Formula; Case; Theory; Remark; Result
amorphous oxide of In and Zn in the atomic ratio 1:3; "Zn atom (bonded to 4 O; 3.56 Å from the defect) at an O vacancy (charge +2; the missing O was bonded to 1 In and 3 Zn; nearest metals Zn at 1.9 Å, In at 2.6 Å, Zn at 2.7 Å, Zn at 2.7 Å and Zn at 3.1 Å)"; LAK on r²SCAN geometries; "such values missed their lab check; a learned potential made the glass"; ⁶⁷Zn quadrupolar coupling constant C_Q 14.1 MHz
amorphous oxide of Ga and Zn in the atomic ratio 1:2; "Zn atom (bonded to 4 O; 3.92 Å from the defect) at interstitial H (charge -1; as H on metal; nearest metals Ga at 1.5 Å, Zn at 2.2 Å, Zn at 2.3 Å, Zn at 2.9 Å and Zn at 3.4 Å)"; HSE06 on r²SCAN geometries; "such values missed their lab check; a learned potential made the glass; usually not the lowest form at this charge"; ⁶⁷Zn quadrupolar coupling constant C_Q -13.3 MHz
amorphous oxide of In and Zn in the atomic ratio 1:2; Zn atom (bonded to 5 O at 2.00 to 2.30 Å), defect-free, melt-quenched sample 2; r2SCAN; "such values missed their lab check; a learned potential made the glass"; "⁶⁷Zn quadrupolar coupling constant C_Q 16.9 MHz; ηQ 0.51"
amorphous In-Ga-Zn oxide (In:Ga:Zn = 1:3:6); "Zn atom (bonded to 4 O; 3.54 Å from the defect) at an O vacancy holding two H (charge 0; as two H on metals; the missing O was bonded to 1 Ga and 3 Zn; nearest metals Ga at 1.9 Å, Zn at 2.0 Å, Zn at 2.0 Å, Zn at 2.3 Å and Ga at 3.4 Å)"; r2SCAN; "such values missed their lab check; a learned potential made the glass"; "⁶⁷Zn quadrupolar coupling constant C_Q 19.3 MHz; ηQ 0.81"
amorphous InGaZnO4; "Zn atom (bonded to 5 O; to 6 O without the defect; 2.57 Å from the defect) at an O vacancy holding two H (charge +2; as one H on metal and a hydroxyl; the missing O was bonded to 1 In, 1 Ga and 1 Zn; nearest metals Ga at 1.8 Å, In at 2.4 Å, Zn at 2.5 Å, Zn at 3.0 Å and Ga at 3.6 Å)"; LAK on r²SCAN geometries; "such values missed their lab check; a learned potential made the glass"; ⁶⁷Zn quadrupolar coupling constant C_Q -24.1 MHz
amorphous 1:3:2 indium-gallium-zinc oxide; Zn atom (bonded to 4 O at 1.92 to 2.08 Å), defect-free, melt-quenched sample 3; r²SCAN with semicore states; "such values missed their lab check; a learned potential made the glass"; ⁶⁷Zn quadrupolar coupling constant C_Q 17.9 MHz
amorphous 2:1:3 indium-gallium-zinc oxide; "Zn atom (neighbours O at 1.98, 2.01, 2.03 and 2.03 Å; nearest metal Zn at 2.90 Å; 1.84 Å from the defect) at an O vacancy (charge +2; the missing O was bonded to 1 In, 1 Ga and 2 Zn; nearest metals Zn at 1.8 Å, In at 2.1 Å, Zn at 2.5 Å, Ga at 2.7 Å and Zn at 3.1 Å)"; LAK on r²SCAN geometries; "such values missed their lab check; a learned potential made the glass; includes a lasting rearrangement of the glass"; "⁶⁷Zn quadrupolar coupling constant C_Q 17.5 MHz; ηQ 0.57"
amorphous oxide of In and Zn in the atomic ratio 1:1; "Zn atom (bonded to 4 O; to 5 O without the defect; 3.81 Å from the defect) at an O vacancy holding one H (charge +1; as H on metal; the missing O was bonded to 1 In and 3 Zn; nearest metals Zn at 1.7 Å, In at 2.2 Å, Zn at 2.4 Å, Zn at 2.5 Å and In at 3.3 Å)"; r2SCAN; "such values missed their lab check; a learned potential made the glass"; "⁶⁷Zn quadrupolar coupling constant C_Q 19.6 MHz; ηQ 0.71"